Calculated properties

We ran transition-state theory on optB88-vdW//r2SCAN+rVV10 (no better than guessing on published processes) on the initial uptake of tetrakis(dimethylamido)hafnium after the inhibitor acetylacetone (enol) (100 Pa; a full layer wherever it stays) on bare W(110) versus amorphous Ta2O5 with 4.7 OH per nm² (precursor at 10 Pa) (remark: r2SCAN+rVV10 missed its lab check on sticking probabilities; first steps on ideal surfaces, not a film's selectivity; one patch of a glass that a learned potential made; the limits are for a further step that takes 1 s or no time; the slab has a lower form; this approach missed its lab check on selectivity; uptake on W(110) may be too high) and found that its lower limit of log10 of the uptake rate on W(110) over that on Ta2O5 (150 °C) is -20.7 and its upper limit of log10 of the uptake rate on W(110) over that on Ta2O5 (150 °C) is -14.5.